r²SCAN+D3(BJ) gives a two-dimensional structure of ZrTeS4 an electron affinity of 4.75 eV.
WC gives Zn2Cd3SeTe4(010) surface in Imm2 (film thickness 8.8 Å) an electron affinity of 3.75 eV.
DFT (PBEsol) gives AlIn4P2Sb3(010) surface in Cm (film thickness 4.4 Å) an electron affinity of 3.72 eV.
DFT (r2SCAN) predicts that Zn5SeTe4(100) surface in I-4m2 (film thickness 6.4 Å) has an electron affinity of 3.56 eV.